DFT results

formula & space group & case & method & remark & result \\
\hline
monoclinic HfO₂ & P2₁/c & complex of a Ba substitutional on Hf and the Cu interstitial (Ba_Hf–Cuᵢ), charge 0, spin 1/2, about C1 symmetry, nucleus: Hf with 7 O at 2.06 to 2.22 Å and 1 Cu at 2.55 Å, 2.55 Å from the atom with the most spin & HSE06 & - & site spin magnetisation (Voronoi-cell integration) -0.005 electrons; Nd↑ − Nd↓ in the atom's PAW sphere -0.004 electrons \\
hexagonal La2O3 & P-3m1 & F on O's site next to Hf on La's site, charge -1, spin 1/2, on the O site with 6 La at a mean 2.73 Å, about C1 symmetry, nucleus: La with 6 O at 2.35 to 2.91 Å and 1 F at 2.76 Å, with the most spin & r2SCAN on HSE06 geometries & the cell is far too small for this state & site spin magnetisation (Voronoi-cell integration) 0.123 electrons \\
zinc blende GaAs & F4̄3m & complex of a Ga-on-As antisite defect and a N substitutional on As (Ga_As–N_As), charge +1, spin 1/2, about C1 symmetry, nucleus: As with 4 Ga at 2.44 to 2.46 Å, 4.06 Å from the atom with the most spin & r2SCAN on HSE06 geometries & - & site spin magnetisation (Voronoi-cell integration) 0.036 electrons \\
HfSiO₄ & I4₁/amd & complex of an Al substitutional on Si and a B substitutional on Si (Al_Si–B_Si), charge -1, spin 1/2, about Cs symmetry, nucleus: Hf with 8 O at 2.07 to 2.31 Å, 2.31 Å from the atom with the most spin & DD-PBE0 on HSE06 geometries & - & site spin magnetisation (Voronoi-cell integration) -0.007 electrons \\
C & Fd-3m & Pt on C's site, charge -2, spin 1, about C3v symmetry, nucleus: C with 4 C at 1.54 to 1.57 Å, 2.91 Å from the atom with the most spin, mean of 6 alike & r2SCAN on HSE06 geometries & the ground state is unsure & site spin magnetisation (Voronoi-cell integration) 0.014 electrons \\
diamond-cubic Ge & Fd-3m & As on Ge's site next to a vacancy of Ge, at the measured lattice, charge -2, spin 1/2, about Cs symmetry, nucleus: Ge with 4 Ge at 2.45 to 2.46 Å, 4.28 Å from the atom with the most spin, mean of 2 alike & PBEsol on HSE06 geometries & probably depends on the cell's size; sensitive to the k-mesh & site spin magnetisation (Voronoi-cell integration) 0.018 electrons \\
zinc blende GaP & - & Mn substitutional on Ga (Mn_Ga), charge 0, spin 2, about C3v symmetry, nucleus: P with 4 Ga at 2.35 to 2.36 Å, 5.95 Å from the atom with the most spin, mean of 6 alike & r2SCAN on HSE06 geometries & - & site spin magnetisation (Voronoi-cell integration) 0.006 electrons \\
zinc blende InP & - & complex of an O substitutional on P and an O substitutional on P (O_P–O_P), charge +1, spin 1/2, about Cs symmetry, nucleus: P with 4 In at 2.55 to 2.62 Å, 2.62 Å from the atom with the most spin, mean of 2 alike & DD-PBE0 on HSE06 geometries & this charge is never the stable one & site spin magnetisation (Voronoi-cell integration) 0.108 electrons \\
monoclinic ZrO₂ & P2₁/c & Ag substitutional on Zr (Ag_Zr), charge 0, spin 1/2, about C1 symmetry, nucleus: Ag with 4 O at 1.94 to 2.01 Å, part of the defect, 3.02 Å from the atom with the most spin & PBEsol on HSE06 geometries & a lower, rearranged state exists & site spin magnetisation (Voronoi-cell integration) 0.008 electrons \\
4H-SiC & - & Be substitutional on Si (Be_Si), 4H polytype, charge 0, spin 1, on the hexagonal site of Si, about Cs symmetry, nucleus: Si with 4 C at 1.87 to 1.89 Å, 1.87 Å from the atom with the most spin, mean of 2 alike & r2SCAN on HSE06 geometries & - & site spin magnetisation (Voronoi-cell integration) -0.001 electrons \\
cubic Y₂O₃ & Ia3̄ & complex of an Al substitutional on Y and an Al substitutional on Y (Al_Y–Al_Y), charge +1, spin 1/2, on the Y site with 6 O at a mean 2.28 Å and the Y site with 6 O at a mean 2.28 Å, about C1 symmetry, nucleus: Y with 6 O at 2.24 to 2.34 Å, 3.83 Å from the atom with the most spin & HSE06 & a lower, rearranged state exists & site spin magnetisation (Voronoi-cell integration) -0.001 electrons; PAW-sphere p spin population of the atom -0.001 electrons; Nd↑ − Nd↓ in the atom's PAW sphere -0.001 electrons \\
alpha-GaN & - & Os substitutional on Ga (Os_Ga), charge +3, spin 1, about C3v symmetry, nucleus: Os with 4 N at 1.86 to 1.88 Å, part of the defect and with the most spin & PBEsol on HSE06 geometries & - & site spin magnetisation (Voronoi-cell integration) 0.971 electrons \\